{"formula": "gas-phase dissociative ionization e⁻ + Zn(SiMe3) → Zn⁺ + SiMe3 + 2 e⁻", "xc": "B2GP-PLYP-D3(BJ)//ωB97X-D3(BJ)", "remark": "not checked against measurements", "thermodynamic threshold energy at 0 K [eV]": 9.88}
{"formula": "a-SiBCN containing 8 at.% H (Si₂₈B₂₄N₅₄C₈H₁₀ cell)", "case": "one CO molecule, at one cell's lowest site, centred 3.12 Å from the nearest atom of the undisturbed glass, closest contact C to H 2.69 Å", "xc": "r2SCAN+rVV10", "remark": "not checked against measurements; the glass is a bond-switching model; for the intact gas, which may also react with the glass", "insertion energy (from the gas phase, negative when bound) [eV]": -0.45, "zero-point energy correction to the solution energy [eV]": 0.04}
{"formula": "aqueous Si-N bond scission in Si(NH₂)₃-NH₂ (a cluster representing silicon nitride) by HF in the presence of H₃O⁺", "case": "3 further explicit waters, etchant at 1 mol/L, its parts already together, an alternative to the lowest path found, associative path", "xc": "PBE0-D3(BJ)/SMD//B3LYP-D4", "remark": "this method missed its lab check; ωB97M-V's Si-N barriers are far below those from measured etch rates", "maximum Gibbs energy rise from the reactants or any minimum to a later transition state at 25 °C [kJ mol⁻¹]": 37.4}
{"formula": "Pb2ZrTiO6", "sg": "R3m", "case": "Bi on Pb's site, on the 3a site with 9 O neighbours at a mean 2.77 Å", "xc": "HSE06", "remark": "this charge state isn't settled", "shortest Bi–O separation, defect charge -1 [Å]": 2.24, "Bi displacement from the ideal lattice site, charge state -1 [Å]": 0.28}
{"formula": "Hf₀.₅Zr₀.₅O₂:Ge (Pca2₁, Ge on 6.25% of cation sites)", "case": "(001) film at -1% biaxial strain, one quasi-random Hf15Zr15Ge2O64 cell, uniform polarization reversal with oxygen crossing the cation planes, through Pbcm", "xc": "HSE06 on r2SCAN+rVV10 geometries", "remark": "not checked against measurements", "ferroelectric switching barrier [meV per formula unit]": 185.4}
{"formula": "RuAl(110)/Cl/RuAl(110) sandwich (CsCl-type RuAl, 3.2 Cl atoms per nm²)", "case": "listed from the bottom up, close-packed rows parallel", "xc": "RPBE", "remark": "the same calculation in r2SCAN missed its lab check; an idealized interface", "work of separation for the easiest cleavage plane [J m⁻²]": 2.22}
{"formula": "H at an O vacancy site in amorphous In Zn oxide with In and Zn in the atomic ratio 1:2", "case": "charge +1, with H bonded to In at 1.86 Å, In at 1.99 Å, and 2.67 Å from the nearest O", "xc": "r²SCAN", "remark": "a learned potential made the glass; this method's wavenumbers just missed their lab check", "highest harmonic vibrational frequency of H [cm-1]": 1477, "Bader charge on H [e]": -0.47}
{"formula": "the reaction NH2* + O* → NH* + OH* on Ni/Si-terminated NiSi(010) (axes b < a < c)", "xc": "rev-vdW-DF2", "N-H bond length in the transition state (breaking bond) [Å]": 1.23, "length of the forming H-O bond in the transition state [Å]": 1.36, "rigid-slab imaginary frequency at the first-order saddle point, given as a positive number [cm-1]": 1080, "net Bader charge of the adsorbate at the transition state [e]": -2.21, "zero-point energy correction to the forward activation energy [eV]": -0.13}
{"formula": "gas-phase dissociative electron attachment e⁻ + Cr(acac) → Cr + acac⁻", "case": "acac: acetylacetonato", "xc": "ωB97M-V//ωB97X-D3(BJ)", "remark": "not checked against measurements", "thermodynamic threshold energy at 0 K [eV]": 0.77}
{"formula": "gaseous GeOI", "case": "name: iodooxogermanium", "xc": "CCSD(T)//ωB97X-D3(BJ)", "remark": "not checked against measurements; probably a little low, as the bonds to iodine come out too short", "vertical electron affinity [eV]": 3.08, "VDE (anion) [eV]": 3.72}
{"formula": "the reaction Ir(cyclo[CCH2CH2CHCHCH2CH2CH])* → Ir* + cyclo[CCH2CH2CHCHCH2CH2CH]* on Ir(111)", "xc": "harmonic transition-state theory on optB88-vdW//rev-vdW-DF2", "remark": "the same calculation in rev-vdW-DF2 missed its lab check on barriers; the barrier may be too low, as DFT didn't follow the whole path; a much lower path may exist; DFT didn't follow the whole path", "log10 of the forward rate constant in s⁻¹ at 200 °C": -4.0, "log10 of the forward rate constant in s⁻¹ at 300 °C": -0.9, "log10 of the forward rate constant in s⁻¹ at 400 °C": 1.3, "log10 of the backward rate constant in site⁻¹ s⁻¹ at 300 °C and unit coverages": 8.9}
{"formula": "acac adlayer on Al/Ir-terminated IrAl(110)", "case": "1.02 nm² cell, acac: acetylacetonate", "xc": "rev-vdW-DF2", "remark": "lies above a mixture of thinner and denser layers in rev-vdW-DF2", "work function at a coverage of 3.9 per nm² [eV]": 2.85, "average net Bader charge on each adsorbate at 3.9 nm^-2 [e]": -1.00}
{"formula": "a-SiO₂ (4.1 OH/nm²)", "case": "Ge2H6 adsorbed, 1.45 nm² cell", "xc": "optB88-vdW//r2SCAN+rVV10", "remark": "not checked against measurements; one patch of a glass that a learned potential made; the slab has a lower form", "adsorption energy of the intact molecule, negative when bound [eV]": -0.73}
{"formula": "PtSi", "sg": "Pnma", "case": "randomly placed interstitial O atoms, 12.0 per 100 lattice sites", "xc": "PBEsol", "remark": "the perfect host distorts too; the lattice partly rebuilt itself on relaxing; a cell changed shape, which a film might not allow; not fully relaxed", "typical nearest-neighbour O–O separation [Å]": 3.63, "typical separation of O from its nearest Pt neighbour [Å]": 2.32, "typical separation of O from its nearest Si neighbour [Å]": 1.68, "typical nearest-neighbour Pt–Pt separation [Å]": 2.79, "typical separation of Pt from its nearest Si neighbour [Å]": 2.37, "typical nearest-neighbour Si–Si separation [Å]": 2.81}
{"formula": "isolated indium adatom on an unsupported 2H-WSe₂ monolayer", "xc": "rev-vdW-DF2", "remark": "not checked against measurements", "E_form of the neutral state, In-rich limit (μ_In = bulk In) [eV]": 1.46}
{"formula": "regular O atom near the a-SiO₂/a-InGaZnO₄ interface (model 2)", "case": "2.1 Å into the amorphous InGaZnO4 from interface 2, total charge +1, reaction: O-H → H on another O, sought towards the channel's middle", "xc": "r²SCAN", "remark": "one path at one site in one model; an end point may not be fully relaxed; not checked against measurements", "E_TS − E_FS [eV]": 1.58}